## Lu6 O12 Ta1 (space group R-3), -3% biaxial strain in (0001), no Poisson relaxation
optPBE-vdW results
density of states within about 0.4 eV of the Fermi energy: 0.430 states/eV per atom

## ordered Ba₀.₅Sr₀.₅FeO₃ (space group P4/mmm), UUD spin structure
DFT (r2SCAN) results
remark: doubtful
magnetic moment per atom: 0.3 μB/atom

## Al3 Ge2 Mn3 Si1 (space group Amm2)
MACE-MPA-0 (machine-learned potential) results
aggregate shear-wave velocity VS: 3.731 km s⁻¹
elastic Debye temperature θD: 527.5 K

## F2 O6 P2 Te1 (space group P-3), (0001) biaxial strain, ε = +1%
optPBE-vdW results
V/N: 15 A^3/atom